Calculated properties

The band of the bend of OH bonded to Si (one mode per cell) at the reacting site before the step O-H* + HfCl4 → O-HfCl3* + HCl on dried a-SiO2 surface (strained, exposed Si, 1.4 free OH nm⁻²) (computational cell 1.5 nm² in area) was studied in rev-vdW-DF2 (remark: not checked against measurements; one small patch, and a learned potential made the glass), where its IR intensity per cell with the field normal to the surface equals 57 km/mol.